Simulation summary

(1 0 0) Fe2CoNi surface (No. 51), 5.3-Å-thick slab; PBEsol; surface energy: 2.77 J/m2
(1 1 0) LaIrP surface (No. 109), 5.8-Å-thick slab; PET-OMat-S (machine-learned potential); surface energy: 1.03 J/m2
(0 0 1) α-CsReO4 surface, 11.0-Å-thick slab; r²SCAN; surface energy: 0.15 J/m2
(0001) β-Si3N4 surface (No. 176), 7.3-Å-thick slab; PBEsol+D3(BJ) (remark: doubtful: it includes the strain energy of another functional's geometry); surface energy: 3.25 J/m2; vs measured: Si3N4 (phase not stated): mean surface energy = 1.8 J/m² (clean powder)
(0 1 0) Ni2AuAg surface (No. 12), 8.3-Å-thick slab; r²SCAN (remark: doubtful: it includes the strain energy of another functional's geometry); surface energy: 1.29 J/m2
(0 0 1) W2MoSi6 surface (No. 21), 19.8-Å-thick slab; PBE (remark: doubtful: it includes the strain energy of another functional's geometry); surface energy: 2.01 J/m2
(11-20) ordered Sr0.5Ca0.5Br2 surface (No. 166), 10.4-Å-thick slab; RPBE (remark: doubtful: it includes the strain energy of another functional's geometry); surface energy: 0.08 J/m2
(0 0 1) Ni3Al4 surface (No. 12), 4.5-Å-thick slab; vdW-DF-cx; surface energy: 1.89 J/m2
(1 0 0) PtNiGe2 surface (No. 31), 3.6-Å-thick slab; PET-OMat-S (machine-learned potential); surface energy: 0.81 J/m2
(1 0 0) HfZrCu surface (No. 107), 7.9-Å-thick slab; PBE (remark: doubtful: it includes the strain energy of another functional's geometry); surface energy: 2.14 J/m2
(0 0 1) tetragonal rutile VO2 surface, 4.3-Å-thick slab; LDA (remark: doubtful: it includes the strain energy of another functional's geometry); surface energy: 1.89 J/m2
MgZr (R-3m), (11-20) surface, 6.1 Å film; PET-OMat-S (machine-learned potential); surface energy: 1.23 J/m2
quartz (SiO2) (No. 152), (0001) facet, 5.4-Å-thick slab; r²SCAN (remark: doubtful: it includes the strain energy of another functional's geometry); surface energy: 2.56 J/m2; vs measured: SiO2 (quartz, P3121): mean surface energy = 0.78 J/m² (powder)
(1 1 0) body-centered cubic W surface, 4.5-Å-thick slab; revPBE; surface energy: 3.18 J/m2; vs measured: W (Im-3m): mean surface energy = 2.9 J/m²
(0 1 0) Ga3AsBi2 surface (No. 44), 19.4-Å-thick slab; PBE (remark: doubtful: it includes the strain energy of another functional's geometry); surface energy: 0.30 J/m2
PdNi3 (Pmmm), (110) surface, 4.1 Å film; MEAM (force field); surface energy: 1.51 J/m2